First-principles data

ωB97M-V/SMD//B3LYP-D4 with no outer waters gives aqueous [AsO3(OH)]²⁻ (tetrahedral, singlet) an As–O(oxo) Wiberg bond order of 1.01 and a Wiberg bond order of the As–hydroxide bond of 0.61.